single gas-phase pair of neutral Si and Sn atoms, lowest electronic state found, spin-unrestricted by scalar-relativistic r2SCAN => expectation value of the S² operator with the atoms 0.25 Å apart 0.00, expectation value of the S² operator with the atoms 0.3 Å apart 2.01, expectation value of the S² operator with the atoms 0.35 Å apart 2.01, expectation value of the S² operator with the atoms 0.4 Å apart 2.01, expectation value of the S² operator with the atoms 0.5 Å apart 2.00, expectation value of the S² operator with the atoms 0.6 Å apart 2.00
wz-AlN with B on 8.33% of all cation sites, added plane by plane to adjacent (0001) layers, stress-free, Al44B4N48 cell, single domain by LDA (remark: not checked against measurements) => piezoelectric modulus e33 1.66 C/m², piezoelectric modulus e31 -0.60 C/m², piezoelectric modulus e15 -0.32 C/m², e31,f -1.11 C/m²
clean W(110), recoil ejection of W from the surface, kick along the outward normal to the W atom, which has 10 W-W bonds to the surface and is outermost, 0.85 nm² cell at 0 K, one trajectory after a recoil of 11.18 eV by r2SCAN molecular dynamics => normal kinetic energy of the W atom at 159.03 fs 1.41 eV, normal kinetic energy of the W atom at 207.03 fs 0.95 eV, normal kinetic energy of the W atom at 261.03 fs 0.75 eV
solid Ni(C8H16N3S2)2 (C8H16N3S2 has SMILES CCN(CC)C([S-])=NC(=S)N(C)C), molecular crystal, space group P21/c, 2 formula units per primitive cell by rev-vdW-DF2 (remark: this method missed its lab check on differences between like compounds; this functional's sublimation energies depend on the pseudopotentials) => sublimation energy at 0 K without ZPE 224.3 kJ/mol, ΔH_sub(298 K) estimated as ΔE_static − 2RT 219.4 kJ/mol, negative of the intermolecular contribution to the lattice energy (−U_inter) 235.1 kJ/mol, energy change upon gas-phase geometry optimization of a molecule extracted from the crystal -10.8 kJ/mol
monoclinic HfO2 in P21/c, Si on Hf's site next to interstitial H, charge 0, spin 1/2, about C1 symmetry, nucleus: H with 1 O at 1.00 Å, part of the defect, 1.9 Å from the atom with the most spin by PBEsol on HSE06 geometries (remark: this charge is never the stable one) => ¹H Fermi contact coupling 21.9 MHz, ¹H anisotropic hyperfine constant b (A∥ = a + 2b) 33.6 MHz, atomic spin population (Voronoi partitioning) 0.219 electrons
amorphous SiO2 with 4.1 OH/nm², band of the rock of CH2 bonded to C and Si (mixed with the rock of CH3 bonded to C; one mode per cell) at the reacting site after the step O-H* + Si(nPr)Cl3 → O-Si(nPr)Cl2* + HCl, 1.5 nm² cell by r2SCAN+rVV10 (remark: such values missed their lab check in r2SCAN+rVV10; one small patch, and a learned potential made the glass; the product may have lower forms) => harmonic vibrational frequency 813 cm-1
gaseous CI, name: iodomethylidyne radical by B2GP-PLYP-D3(BJ)//ωB97X-D3(BJ) (remark: not checked against measurements) => vertical ionization energy 8.56 eV, E(neutral) − E(anion) with both at the neutral equilibrium geometry 1.44 eV, adiabatic electron affinity Eea 1.72 eV, anion VDE 1.96 eV
ScF3(100) at its fivefold site, reaction Sc(acac)* + F* + Sn(acac)2(g) → Sc(acac)2* + SnF(acac)(g) at a top Sc atom (originally bonded to 5 F), 1.62 nm² cell by rev-vdW-DF2//r2SCAN+rVV10 (remark: not checked against measurements; a state may be metastable; crowded by its periodic images) => reaction energy of ligand uptake 0.31 eV
clean Mo(110), F atom (bonded to Mo, and to Mo of the surface; F-Mo 2.14 Å, F-surface Mo 2.03 Å; one of 2 alike) of intact adsorbed MoF6, coverage 0.89 per nm² by r2SCAN ΔSCF on r2SCAN+rVV10 geometries (remark: not checked against measurements; at best metastable, as a reacted form is lower) => ΔBE(F 1s) vs. F bonded to Mo in MoF6(g) (adsorbate-free surface work function Φ added) -4.22 eV, F 1s BE shift, initial-state part (adsorbate-free surface WF added, reference: F bonded to Mo in gas-phase MoF6) -1.72 eV, F 1s BE shift due to final-state effects, referenced to F bound to Mo in MoF6 vapor (WF of the adsorbate-free surface added to the BE) -2.50 eV
Ru2Al3 in I4/mmm by r2SCAN + Boltzmann transport (remark: this method missed its lab check) => a-axis phonon-limited resistivity at 673 K 15.7 micro-ohm cm, phonon-limited electrical resistivity along c at 673 K 52.7 micro-ohm cm, orientationally averaged phonon-limited resistivity at 673 K 20.5 micro-ohm cm
NiSi2 in Fm-3m, free-standing 1.71 nm thick (110) film, 9 atomic layers, 300 K, current along [1-10], by projection on atomic spheres by r2SCAN => fraction of the ballistic conductance carried by layer 1 from the top (Ni/Si) 13.0 %, fraction of the ballistic conductance carried by layer 2 from the top (Ni/Si) 9.4 %, fraction of the ballistic conductance carried by layer 3 from the top (Ni/Si) 9.7 %, fraction of the ballistic conductance carried by layer 4 from the top (Ni/Si) 11.4 %, fraction of the ballistic conductance carried by layer 5 from the top (Ni/Si) 13.0 %
pristine NiSi(010) in the Pnma setting with b as the smallest lattice parameter, B atom (in BCl2; bonded to 2 Cl, and to 2 Si of the surface) of reacted BCl3 (split into BCl2 (on Ni and Si) and Cl (on Si)), coverage 0.89 per nm² by PBEsol ΔSCF on r2SCAN+rVV10 geometries (remark: not checked against measurements; the thin slab distorts; the surface is metastable, as it has a lower form; other products may be lower) => work-function-corrected B 1s binding energy shift vs. B with 3 bonded Cl neighbours in BCl3 vapour (Φ of the adsorbate-free surface added) -5.43 eV
unsupported (-111) nanosheet comprising 6 cationic layers of m-ZrO2 (P21/c), bare, doped with 2 Gd for Zr and 1 O vacancy per 44 Å² cell, dopants in the second cation layer by LDA on r2SCAN+rVV10 geometries (remark: the same calculation in r2SCAN+rVV10 missed its lab check) => segregation energy E_seg relative to the centre of the film (negative if favourable) -0.380 eV per Gd
CH3 on tetragonal MoSi2(112) with Si termination by optB88-vdW//rev-vdW-DF2 (remark: the same calculation in rev-vdW-DF2 missed its lab check on binding energies) => ΔG of adsorption at 200 °C and a pressure of 10 Pa, harmonic adsorbate model -1.58 eV, ΔG of adsorption at 300 °C and a pressure of 10 Pa, harmonic adsorbate model -1.34 eV, ΔG of adsorption at 400 °C and a pressure of 10 Pa, harmonic adsorbate model -1.11 eV
single gas-phase pair of neutral Y and Sb atoms, lowest electronic state found, classical scattering by the repulsive part of the potential, by centre-of-mass energy by scalar-relativistic r2SCAN (remark: not checked against measurements) => σm at 100 eV 5.54 Å², σm at 300 eV 3.40 Å², σm at 1000 eV 1.87 Å², σm at 3000 eV 0.992 Å²
amorphous In-Ga oxide (In:Ga = 1:1), O atom (bonded to 2 In and 1 Ga; to 4 In without the defect; 1.97 Å from the defect) at an O vacancy (charge +2; the missing O was bonded to 1 In and 2 Ga; nearest metals Ga at 1.8 Å, In at 2.3 Å, Ga at 2.7 Å, Ga at 2.8 Å and In at 3.2 Å) by r2SCAN (remark: not checked against measurements; a learned potential made the glass; includes a lasting rearrangement of the glass; without the cell's charged background, about 0.2 eV higher per unit of positive charge; with the core hole its sign may differ) => initial-state O 1s core-level shift (CLS) from the mean O binding energy in the defect-free film -0.10 eV, O 1s BE shift (initial state only, same atom, defective minus pristine) 0.11 eV
P6_3mc ZnO, (0001) film at -1% biaxial strain by r2SCAN (remark: the same calculation in r2SCAN+rVV10 missed its lab check) => εxx^∞ (x ⊥ c) 4.32, ion-clamped dielectric constant parallel to c 4.44
amorphous hydrogenated silicon carbonitride (a-SiCN:H) containing 21 at.% hydrogen (Si46N32C26H28 model), one N2 molecule, at one cell's bottleneck, centred 1.21 Å from the nearest atom of the undisturbed glass, closest contact N to H 1.93 Å by PBE0-D3(BJ) on r2SCAN+rVV10 geometries (remark: not checked against measurements; the glass is a bond-switching model; for the intact gas, which may also react with the glass; the gas only turns or shifts at the saddle; the gas is partly an ion, which semilocal DFT favours) => activation energy for permeation, from the gas phase to the top of the easiest path through the glass 4.39 eV, diffusion barrier (highest point on the lowest-barrier path through the glass, relative to the lowest-energy site) 4.61 eV
CpH adsorbed on Si-terminated IrSi(011) (axes b < a < c) by detailed balance with unit sticking on RPBE//rev-vdW-DF2 (remark: the same calculation in rev-vdW-DF2 missed its lab check on binding energies) => common logarithm of the desorption rate coefficient k_des in s⁻¹ at 200 °C 12.1, common logarithm of the desorption rate coefficient k_des in s⁻¹ at 300 °C 13.2, common logarithm of the desorption rate coefficient k_des in s⁻¹ at 400 °C 14.0
a-Si3N4 with an areal density of 4.3 per nm² for NH2 and 4.3 per nm² for NH, (3-aminopropyl)triethoxysilane adsorbed, 1.16 nm² cell, gas at 10 Pa by transition-state theory on HSE06-D3(BJ)//r2SCAN+rVV10 (remark: not checked against measurements; crowded by its periodic images; one patch of a glass that a learned potential made; the slab has a lower form) => log10 of the equilibrium fractional coverage of the molecular (non-dissociated) precursor state at 250 °C, ignoring its reactions -3.7
gaseous Ta(OMe)5⁺, doublet, cation of: pentamethoxotantalum by ωB97X-D3(BJ) => minimum center–ligand bond length r(Ta–O) 1.833 Å, largest Ta–O separation between centre and ligand 2.326 Å, smallest angle between two Ta–O bonds at the same Ta atom 78 deg, largest ∠O–Ta–O 179 deg
reaction of the In2O3 model cluster In(OH)2(H2O)-OIn(OH)2(H2O) with two molecules of HF in water that breaks the In–O bond, 3 further explicit waters, etchant at 1 mol/L, its parts already together, a path on which the metal first binds the new group by ωB97M-V/SMD//B3LYP-D4 (remark: this method missed its lab check; the metal has fewer neighbors than in many solids, so may react far more easily than its film; the metal may hold too few waters; ωB97M-V's barriers on metals are below measured ones; forms with a further bridge, which can be much lower, were left out) => Gibbs free energy barrier at 25 °C (largest rise from the reactants or any preceding minimum) 41.8 kJ/mol, base-10 logarithm of the per-bond Eyring rate in s⁻¹ at 25 °C and a pre-associated etchant concentration of 1 mol L⁻¹ 5.5
copper in No. 225, substitutional Re on the Cu site at the maximum of the generalized stacking fault energy (GSFE) curve for 1/6[11-2] slip on the (111) plane by RPBE on r2SCAN geometries (remark: not checked against measurements) => ΔE_seg (site adjacent to the fault plane, nearest position, negative = segregation favored) 0.048 eV, ΔE_seg (most favorable site near the fault, negative = segregation favored) -0.007 eV
Al(N(CH3)2)2(iPr-amd) adsorbed on Al/Ni-terminated NiAl(110), iPr-amd: N,N'-diisopropylacetamidinate by rev-vdW-DF2 => nearest surface Ni distance from adsorbate Al 2.73 Å, shortest Al(adsorbate)–Al(surface) bond length 3.10 Å, nearest surface Al distance from adsorbate N 2.04 Å, aluminum–carbon bond length in the adsorbate 2.48 Å, d_max(C-C) within the adsorbate 1.54 Å, maximum Al-N bond length within the adsorbate 2.22 Å
a-InGaZnO4 (low density, 5.53 g/cc), Zn atom (bonded to 4 O; 4.00 Å from the defect) at an O vacancy holding one H (charge +1; as H on metal; the missing O was bonded to 1 In, 1 Ga and 1 Zn; nearest metals Ga at 1.7 Å, Zn at 2.0 Å, In at 2.3 Å, Ga at 2.8 Å and Ga at 3.3 Å) by r2SCAN (remark: not checked against measurements; a learned potential made the glass; includes a lasting rearrangement of the glass; without the cell's charged background, about 0.2 eV higher per unit of positive charge; with the core hole its sign may differ) => initial-state Zn 1s core-level shift (CLS) from the mean Zn binding energy in the defect-free film 0.42 eV, Zn 1s BE shift (initial state only, same atom, defective minus pristine) 0.17 eV
cluster of 6 Al atoms on Al(111), unreacted with the surface by RPBE (remark: the same calculation in r2SCAN+rVV10 missed its lab check; a larger cell may hold a lower, longer shape) => energy of the heaped or upright form less the flat-lying form 0.44 eV
aqueous cleavage of the Sn-O bond of Sn(OH)3-OIn(OH)2(H2O) (a cluster model of an oxide of In, Ga, Zn or Sn, such as IGZO or ITO) by water, 3 further explicit waters, in pure water, hydrolysis by LC-ωPBE-D3(BJ)/SMD//B3LYP-D4 (remark: this method missed its lab check; the metal has fewer neighbors than in many solids, so may react far more easily than its film; the metal may hold too few waters; ωB97M-V's barriers on metals are below measured ones; forms with a further bridge, which can be much lower, were left out) => Gibbs free energy barrier at 25 °C (largest rise from the reactants or any preceding minimum) 50.2 kJ/mol, per-bond log10 TST rate (rate in s⁻¹) in water alone at T = 25 °C 4.0
dissociative ionization of gas-phase ReOCl3 by electron impact to give ReCl3⁺ + O + 2e⁻ by ωB97M-V//ωB97X-D3(BJ) (remark: not checked against measurements) => minimum energy thermochemically required for the reaction at 0 K 14.47 eV
single gas-phase pair of neutral Br and Mo atoms, lowest electronic state found, relative to the separate atoms by scalar-relativistic ωB97M-V (remark: not checked against measurements) => interaction potential at an internuclear distance of 0.3 Å 9214.8 eV, interaction potential at an internuclear distance of 0.35 Å 6142.9 eV, interaction potential at an internuclear distance of 0.4 Å 4288.5 eV, interaction potential at an internuclear distance of 0.45 Å 3123.8 eV, interaction potential at an internuclear distance of 0.5 Å 2245.9 eV, interaction potential at an internuclear distance of 0.6 Å 1201.9 eV
cobalt segregated at the Ru(0001)∥N-terminated wz-AlN(000-1) coincidence interface, one solute atom per 0.76 nm², matched at 4:3 surface cells, rotated by 30°, AlN strained by 0.5% and 0.5% by RPBE (remark: the same calculation in r2SCAN missed its lab check; an idealized interface, with no sites tried inside the AlN) => Rice-Wang strengthening energy per solute atom (positive = strengthening, negative = embrittling), solute remaining on the Ru surface 0.03 eV
Nb adatom formation via Nb(N(CH3)2)* → Nb* + N(CH3)2* on the Si-terminated (10-12) face of NbSi2 by harmonic transition-state theory on r2SCAN+rVV10//rev-vdW-DF2 (remark: the same calculation in rev-vdW-DF2 missed its lab check on barriers) => log10 of the forward rate coefficient in s⁻¹ at 200 °C -0.7, log10 of the forward rate coefficient in s⁻¹ at 300 °C 1.5, log10 of the forward rate coefficient in s⁻¹ at 400 °C 3.0
bixbyite indium sesquioxide in No. 206, C-on-O substitution (C_{O}), charge -1, 1 unpaired electron by HSE06 => d(C–In) to the closest In atom 2.12 Å, bond-stretching force constant k between C and its nearest In neighbor 11.3 eV/Å², 2nd shortest C-In interatomic distance around C 2.16 Å, C–In stretching force constant for the 2nd nearest In atom 9.7 eV/Å², distance between C and its 3rd closest In neighbor 2.16 Å, C–In stretching force constant for the 3rd nearest In atom 9.0 eV/Å²